{"formula": "monoclinic scandium dioxide (ScO2)", "sg": "C2/m, no. 12", "xc": "DFT-r2SCAN", "magnetic moment per atom [μB per atom]": 0.0}
{"formula": "monoclinic Ta2NbTe6", "sg": "C2/m, no. 12", "xc": "r2SCAN+rVV10", "magnetic moment per atom [μB per atom]": 0.0}
{"formula": "orthorhombic CeU3O8", "sg": "Cmmm, no. 65", "xc": "DFT-HSE06", "computed direct band gap [eV]": 1.66, "theoretical density [g/cm³]": 10.06, "energy above the convex hull of competing phases [meV/atom]": 4}
{"formula": "tetragonal MgZr4N5", "sg": "I4/m, no. 87", "xc": "G0W0 from r2SCAN", "τe at 2 eV (G₀W₀) [fs]": 7.1, "mean free path for inelastic scattering of 2 eV electrons at the G0W0 level [nm]": 4.5, "mean free path for inelastic scattering of 5 eV electrons at the G0W0 level [nm]": 1.2, "G0W0 quasiparticle lifetime of holes 2 eV below the Fermi level [fs]": 5.0, "hole IMFP at 2 eV (G0W0) [nm]": 3.7}
{"formula": "BiCu7O12", "sg": "Im-3", "xc": "r2SCAN+U", "remark": "without LO-TO splitting", "ω_max(Γ) [cm-1]": 616}
{"formula": "tetragonal HgBeS2", "sg": "I-42d, no. 122", "xc": "DFT-HSE06", "cell volume per atom [A^3/atom]": 19}
{"formula": "tetragonal Li2ZnSnSe4", "sg": "I-42m, no. 121", "xc": "r2SCAN+rVV10", "lattice contribution to the thermal conductivity at 300 K, maximized over direction (Boltzmann equation, r2SCAN functional) [W m-1 K-1]": 11.74}
{"formula": "orthorhombic MgVO3", "sg": "Cmcm, no. 63", "case": "temperature: 300, mass of: Mg, mass: 50.9", "xc": "Boltzmann equation in r2SCAN+U, with Mg's mass set to 50.9", "remark": "without scattering by spins", "lattice thermal conductivity along the b axis at 300 K (BTE, r2SCAN+U) with the atomic mass of one element modified [W m-1 K-1]": 9.31, "κL along c at 300 K (r2SCAN+U BTE, modified mass for one element) [W m-1 K-1]": 12.46}
{"formula": "K2S2", "sg": "P-62m", "xc": "r2SCAN+rVV10", "computed band gap [eV]": 1.8}
{"formula": "Nb4SiTe4", "sg": "Pbam", "xc": "r2SCAN+rVV10", "modulus of elasticity in shear [GPa]": 20, "E [GPa]": 48}
{"formula": "In2AsP", "sg": "P-4m2", "xc": "AMSET without the carriers' screening of phonons (r2SCAN's bands fitted to HSE06's, with spin-orbit coupling)", "AMSET thermopower at 900 K for 10¹⁹ cm⁻³ hole doping [μV/K]": 446, "hole POP scattering rate at 900 K (undoped crystal) [per ps]": 78.4, "POP share of the total hole scattering rate at 900 K (pure crystal) [%]": 85}
{"formula": "orthorhombic KCuZrS3", "sg": "Cmcm, no. 63", "xc": "r2SCAN's bands fitted to HSE06's (with spin-orbit coupling)", "band gap used in the calculation (HSE06 with spin-orbit coupling) [eV]": 1.54}
{"formula": "tetragonal Ti3Pd4", "sg": "I4/mmm, no. 139", "case": "(1 1 4) slab", "xc": "DFT-r2SCAN", "electron work function [eV]": 4.2}
{"formula": "orthorhombic Pr2Rh2Cu", "sg": "Cmce, no. 64", "case": "(1 1 0) slab", "xc": "DFT-r2SCAN", "surface energy γ [J/m2]": 1.3}
{"formula": "tetragonal Mn6Ru2H", "sg": "I4/mmm, no. 139", "xc": "DFT-r2SCAN", "cell volume per atom [A^3/atom]": 13}
{"formula": "hexagonal Sc2InN", "sg": "P63/mmc, no. 194", "xc": "DFT-r2SCAN", "magnetic moment per atom [μB per atom]": 0.0}
{"formula": "orthorhombic Ta6Nb5Rh", "sg": "Immm, no. 71", "case": "(1 0 0) slab", "xc": "DFT-PBEsol", "surface energy γ [J/m2]": 2.5}
{"formula": "monoclinic Bi3ScSe6", "sg": "P21/m, no. 11", "xc": "r2SCAN+rVV10", "cell volume per atom [A^3/atom]": 27}
{"formula": "trigonal PtSeS", "sg": "P3m1, no. 156", "xc": "r2SCAN+D4", "ΔEf [eV per atom]": -0.4}
{"formula": "orthorhombic MnGaSbO5", "sg": "Pbam, no. 55", "xc": "r2SCAN+U", "magnetic moment per atom [μB per atom]": 0.0}
{"formula": "Sc2TiO5", "sg": "Cmc21", "xc": "HSE06, on the structure from r2SCAN+rVV10, of the electrons alone, at long wavelengths", "HSE06-calculated refractive-index anisotropy Δn": 0.035, "n (HSE06)": 2.010}
{"formula": "monoclinic Ca3Ga2P4", "sg": "C2/c, no. 15", "case": "temperature: 300, mass of: Ca, mass: 11.6", "xc": "Boltzmann equation in the hybrid HSE06, with Ca's mass set to 11.6", "relative coherence contribution to the lattice thermal conductivity at 300 K (BTE, HSE06, mass of one element modified) [%]": 12.74, "HSE06-BTE ratio of four-phonon to total scattering for heat-conducting modes at T = 300 K, with the mass of one atomic species altered [%]": 9.7, "phonon mean free path at 50% cumulative lattice thermal conductivity at 300 K (BTE, HSE06, one element's mass changed) [nm]": 33.6, "a-axis lattice thermal conductivity at 300 K (BTE, HSE06, atomic mass of one element modified) [W m-1 K-1]": 2.57, "b-axis lattice thermal conductivity κ_lat at 300 K with mass substitution on one element (HSE06, phonon BTE) [W m-1 K-1]": 2.67, "c-axis κL at 300 K (HSE06, phonon BTE, one element's mass modified) [W m-1 K-1]": 2.08}
{"formula": "Sc3SnB", "sg": "Pm-3m", "xc": "DFT-r2SCAN", "magnetic moment per atom [μB per atom]": 0.0}
{"formula": "ZrSi2-type hafnium disilicide", "xc": "r2SCAN+rVV10", "theoretical density [g/cm³]": 8.08, "energy above the convex hull of competing phases [meV/atom]": -2, "E_coh per atom [eV per atom]": 6.03, "D(EF) [per eV per atom]": 0.20, "observed": "density = 8030 kg/m³, or 8.03 g/cm³ (C49)"}
{"formula": "rhombohedral Nd3TmO6", "sg": "R-3, no. 148", "xc": "DFT-r2SCAN", "remark": "4f moments left out", "magnetic moment per atom [μB per atom]": 0.0}
{"formula": "orthorhombic AgAl3As2Te2", "sg": "Fmm2, no. 42", "xc": "DFT-r2SCAN", "magnetic moment per atom [μB per atom]": 0.0}
{"formula": "tetragonal KCuZnTe2", "sg": "I-4m2, no. 119", "xc": "r2SCAN+rVV10", "cell volume per atom [A^3/atom]": 27}
{"formula": "Hf3SiO8", "sg": "I-42m", "case": "(112) surface", "xc": "DFT-r2SCAN", "surface energy γ [J/m2]": 1.7}
{"formula": "alpha-SnSe", "sg": "Pnma", "xc": "r2SCAN+rVV10", "theoretical density [g/cm³]": 6.04, "energy above the convex hull of competing phases [meV/atom]": -91, "E_coh per atom [eV per atom]": 3.56, "observed": "density = 6.179 g/cm³ (273 K), cohesive energy = 619 kJ/mol (heats of formation)"}
{"formula": "trigonal Sc3As2S", "sg": "P-3m1, no. 164", "xc": "DFT-r2SCAN", "charge-current spin polarization Pj (majority spin positive) [%]": 0.00, "lowest Drude plasma frequency in any crystal direction [eV]": 4.11, "largest plasma energy ħω_p along any direction [eV]": 4.34, "resistivity × mean free path (ρλ) [10⁻¹⁶ Ω m²]": 18.9, "minimum ρλ over the transport axes [10⁻¹⁶ Ω m²]": 18.2, "worst-axis ρλ product [10⁻¹⁶ Ω m²]": 20.5}
{"formula": "orthorhombic distrontium cerate (Sr2CeO4)", "sg": "Pbam, no. 55", "xc": "DFT-r2SCAN", "computed band gap [eV]": 2.5}
{"formula": "tetragonal Al2Ir2O7", "sg": "I-4m2, no. 119", "xc": "DFT-r2SCAN", "cell volume per atom [A^3/atom]": 10}